formula  space group  case  functional  net spin moment [μB per atom]
Sc2V2GeSi  P4mm  -2% uniaxial strain along [100]  GGA-PBE  0.13
rutile-type CoF2  -  -2.4% (001) biaxial strain  r2SCAN+rVV10  0.00
GaFe3Zr2  P63/mmc, No. 194  +2.4% (10-10) biaxial strain  GGA-PBEsol  0.61
CoRh  P-6m2, No. 187  +1.5% (11-20) biaxial strain  GGA-PBE  1.26